DFT results

Calculations on a C-for-P substitution in Li4SrP2 (lithium strontium phosphide) (space group R-3m, No. 166) with r2SCAN with HSE06 band edges yield a transition level above valence band (+1/0) of 0.34 eV, a transition level below conduction band (+1/0) of 1.31 eV, a transition level above valence band (0/-1) of 0.97 eV and a transition level below conduction band (0/-1) of 0.68 eV.
Calculations on the Li vacancy in Li2In2SiSe6 (space group Cc, No. 9) (site 4a at 0 0.1 0) with r2SCAN+rVV10 with HSE06 band edges (remark: further charges may be stable) yield a transition level above valence band (0/-1) of 0.61 eV and a transition level below conduction band (0/-1) of 1.85 eV.
Calculations on H in an interstitial position in Cs2Rb3Br5 (cesium rubidium bromide) (space group C2/m, No. 12) with r2SCAN+rVV10 with HSE06 band edges yield a transition level above valence band (+1/-1) of 3.20 eV and a transition level below conduction band (+1/-1) of 2.00 eV.
With r2SCAN+rVV10 with HSE06 band edges, we obtain for Se on Zn's site in Zn2TeSe (space group P3m1) (site 1b at 1/3 2/3 0.47) (remark: further charges may be stable) a transition level above valence band (+2/+1) of 0.04 eV, a transition level below conduction band (+2/+1) of 1.46 eV, a transition level above valence band (+1/0) of 0.30 eV, a transition level below conduction band (+1/0) of 1.20 eV, a transition level above valence band (0/-2) of 0.99 eV and a transition level below conduction band (0/-2) of 0.51 eV.